Y₄HfZrAs₅P (space group Cm)
functional: BEEF-vdW
density of states N(E) averaged over approximately E_F ± 0.4 eV: 0.302 states/eV per atom

alpha-manganese sulfide
functional: MS-PBEl
density of states N(E) averaged over approximately E_F ± 0.4 eV: 0.170 states/eV per atom
spin polarization around the Fermi energy: 49.91 %
largest single-site spin moment (m_max): 4.514 μB
lab value: ordered moment = 5 μB (α, for Mn, low temperature, neutron diffraction)

plutonium trihydride (PuH₃) (space group P6₃/mmc), Pu-site Hf (Hf_Pu), 1 of 6 replaced
functional: DFT-PBEsol
remark: not the ground state
density of states N(E) averaged over approximately E_F ± 0.4 eV: 1.096 states/eV per atom
spin polarization around the Fermi energy: 94.18 %
total magnetic moment per cell: 25.44 μB
largest single-site spin moment (m_max): 4.079 μB

ZrAlMoN₃ (space group I4mm), N-site S (S_N) (next to 4 Al, 1 Mo and 1 Zr), doped with 6.67% sulfur
functional: DFT-r2SCAN
density of states N(E) averaged over approximately E_F ± 0.4 eV: 0.361 states/eV per atom

Nb₃Cu (space group P4/nmm)
functional: DFT-PBEsol
density of states N(E) averaged over approximately E_F ± 0.4 eV: 0.857 states/eV per atom

La₅AuSn₂ (space group Pbam)
functional: DFT-r2SCAN
density of states N(E) averaged over approximately E_F ± 0.4 eV: 0.888 states/eV per atom

Ba₂Au₄Sn₃Sb (space group C222), Ba-site K (K_Ba), 1 of 6 replaced
functional: SG4
density of states N(E) averaged over approximately E_F ± 0.4 eV: 0.458 states/eV per atom

Zr₃InN₂ (space group P6₃/mmc), neutral Zr-site vacancy (V_Zr) (3-fold site), supercell size: 36 atoms
functional: r2SCAN+D3(BJ)-ATM
density of states N(E) averaged over approximately E_F ± 0.4 eV: 0.391 states/eV per atom

Fe3Co4NiB4 (space group Amm2), Pt substituting for Fe (next to 4 B, 6 Co, 4 Fe and 1 Ni), 1 in 9
functional: DFT-r2SCAN
density of states N(E) averaged over approximately E_F ± 0.4 eV: 0.581 states/eV per atom
spin polarization around the Fermi energy: -55.73 %
total magnetic moment per cell: 36.41 μB
largest single-site spin moment (m_max): 2.718 μB

NbWRu₂O₈ (space group Pmmm), neutral O-site vacancy (V_O) (next to 2 Ru and 1 W), supercell size: 36 atoms
functional: DFT-PBEsol
density of states N(E) averaged over approximately E_F ± 0.4 eV: 0.565 states/eV per atom

MoReS₃Te (space group Pm), Mo-site Bi (Bi_Mo) (3-fold site), 1 of 4 replaced
functional: vdW-DF-C09
density of states N(E) averaged over approximately E_F ± 0.4 eV: 0.404 states/eV per atom

Pd4Si (space group Fdd2), Ga substituting for Si, 1 in 6
functional: optB88-vdW
density of states N(E) averaged over approximately E_F ± 0.4 eV: 0.519 states/eV per atom

tantalum disilicide (TaSi₂) (space group P3₂12), Si-site Ru (Ru_Si), 1 of 18 replaced
functional: HISS
density of states N(E) averaged over approximately E_F ± 0.4 eV: 0.278 states/eV per atom

Ca2Ta25C27 (space group R-3m), far pair
functional: DFT-HSE06
density of states N(E) averaged over approximately E_F ± 0.4 eV: 0.246 states/eV per atom

Pt₅Pd₂Zn (space group Pbam), Pt-site Mn (Mn_Pt) (site 3 of 3), doped with 10% manganese
functional: DFT-HSE06
remark: doubtful: the cells may be in different spin or electronic states, so their differences needn't come from the stated change
density of states N(E) averaged over approximately E_F ± 0.4 eV: 0.544 states/eV per atom

Cu₃SnSb (space group P2₁/m)
functional: optB88-vdW
density of states N(E) averaged over approximately E_F ± 0.4 eV: 0.365 states/eV per atom

NbMn₂S₆, S-site O (O_S) (next to 1 Mn and 2 Nb) in a sheet, 1 of 18 replaced
functional: DFT-PBEsol
remark: doubtful: the cells may be in different spin or electronic states, so their differences needn't come from the stated change
density of states N(E) averaged over approximately E_F ± 0.4 eV: 0.355 states/eV per atom
spin polarization around the Fermi energy: -42.64 %

Pt₂AgSe₄ (space group I4₁/amd), Se-site P (P_Se), 1 of 16 replaced
functional: HISS
density of states N(E) averaged over approximately E_F ± 0.4 eV: 0.381 states/eV per atom

TiWPt₂Si₄ (space group P4/mmm)
functional: DFT-HSE06
density of states N(E) averaged over approximately E_F ± 0.4 eV: 0.363 states/eV per atom

NiAs-type titanium monosulfide, S-site Cl (Cl_S), 1 of 18 replaced
functional: LAK
density of states N(E) averaged over approximately E_F ± 0.4 eV: 0.611 states/eV per atom

RuCuAl₆ (space group P2/m)
functional: DFT-r2SCAN
density of states N(E) averaged over approximately E_F ± 0.4 eV: 0.393 states/eV per atom

Zr₅Ag (space group P4/mmm)
functional: DFT (LDA)
density of states N(E) averaged over approximately E_F ± 0.4 eV: 1.114 states/eV per atom

Ti₃SnC (space group Cmcm)
functional: DFT-PBEsol
density of states N(E) averaged over approximately E_F ± 0.4 eV: 0.670 states/eV per atom

HfCo₆Si₆ (space group P6/mmm)
functional: DFT (LDA)
density of states N(E) averaged over approximately E_F ± 0.4 eV: 0.622 states/eV per atom

YRh₃P (space group I4mm), neutral interstitial P (Pᵢ), supercell size: 25 atoms
functional: DFT-PBEsol
density of states N(E) averaged over approximately E_F ± 0.4 eV: 0.508 states/eV per atom

IrPt₂PdSi₄ (space group Pm)
functional: WC
density of states N(E) averaged over approximately E_F ± 0.4 eV: 0.239 states/eV per atom

Nb₂Mo₂S₇Se (space group P3m1), S-site Br (Br_S) (site 1 of 7), 1 of 21 replaced
functional: DFT-r2SCAN
density of states N(E) averaged over approximately E_F ± 0.4 eV: 0.331 states/eV per atom

SrAg₆Sn₂ (space group P4/mmm), Ag-site Pb (Pb_Ag) (14-fold site), 1 of 24 replaced
functional: r2SCAN+SOC
density of states N(E) averaged over approximately E_F ± 0.4 eV: 0.283 states/eV per atom

HfPd3Ga2 (space group P-3m1), Cd substituting for Pd (next to 7 Ga, 1 Hf and 6 Pd), 1 in 18
functional: TM
density of states N(E) averaged over approximately E_F ± 0.4 eV: 0.460 states/eV per atom

ScHf₂ZrN₄ (space group P2/m), neutral Zr-site vacancy (V_Zr), supercell size: 32 atoms
functional: r2SCAN+SOC
density of states N(E) averaged over approximately E_F ± 0.4 eV: 0.227 states/eV per atom

CsRbIrClBr5 (space group Imm2)
functional: DFT-r2SCAN
density of states N(E) averaged over approximately E_F ± 0.4 eV: 0.563 states/eV per atom
spin polarization around the Fermi energy: -54.27 %
largest single-site spin moment (m_max): 0.604 μB
Cs₂IrClBr₅–Rb₂IrClBr₅ mixing energy (I4mm endmembers as reference): 2.395 meV atom⁻¹

Mg₆YAg₄ (space group P6̄m2)
functional: DFT-PBEsol
density of states N(E) averaged over approximately E_F ± 0.4 eV: 0.434 states/eV per atom